First-principles data

Fe2Co3Pd intermetallic (No. 156) by PET-OMat-S (machine-learned potential) -> B0 106 GPa
AgZnCdAlS4 (No. 82) by DFT-LDA -> B0 79 GPa
Co2AlSi (cobalt aluminum silicide) (No. 225) by DFT (r2SCAN) -> B0 221 GPa
Cd2SnGePSb3 (No. 1) by PET-OMAD-S (machine-learned potential) -> B0 48 GPa
W4Os8GaSn3 intermetallic (No. 139) by PET-OMAD-S (machine-learned potential) -> B0 266 GPa
BaAu3In3 intermetallic (No. 59) by SevenNet-l3i5 (machine-learned potential) -> B0 53 GPa
Fe5Co (P-1) by DFT (r2SCAN) -> B0 186 GPa
Au4Ag3Cd2 intermetallic (No. 12) by DFT (PBEsol) -> B0 132 GPa
La2GaAl2Ge (lanthanum gallium aluminum germanide) (No. 187) by DFT (PBEsol) -> B0 74 GPa
Sc3InSi4O14 (R-3m) by SevenNet-0 (machine-learned potential) -> B0 242 GPa
Nb3Ni5Sb5 (niobium nickel antimonide) (No. 5) by DFT (PBEsol) -> B0 127 GPa
HgZnS2 (mercury zinc sulfide) (No. 122) by Stillinger-Weber (force field) -> B0 75 GPa
InNiO3 (indium nickel oxide) (No. 161) by DFT (PBEsol) -> B0 176 GPa
Rh2CuAl8 intermetallic (No. 12) by PET-MAD-S 1.6 (machine-learned potential) -> B0 115 GPa
CsRbAu2S4 (cesium rubidium gold sulfide) (No. 83) by PET-MAD-S 1.6 (machine-learned potential) -> B0 28 GPa
CuAuAg7 intermetallic (No. 149) by DFT (PBEsol) -> B0 129 GPa
CoNi3Cu2 intermetallic (No. 31) by DFT (PBEsol) -> B0 207 GPa
CaPbSn2Te3S (C2/m) by MACE-MPA-0 (machine-learned potential) -> B0 41 GPa
VMo2C2 (vanadium molybdenum carbide) (No. 166) by DFT (PBEsol) -> B0 300 GPa
Hf5Si4 (hafnium silicide) (No. 193) by SevenNet-0 (machine-learned potential) -> B0 134 GPa
Ti4Ta4W3 (C2/m) by MACE-MPA-0 (machine-learned potential) -> B0 173 GPa
ScCo2Al intermetallic (No. 221) by MACE-MPA-0 (machine-learned potential) -> B0 154 GPa
CaLa3Te4 (P63/mmc) by PET-OMAD-S (machine-learned potential) -> B0 48 GPa
Li4Tl2ICl5 (No. 121) by HISS -> B0 21 GPa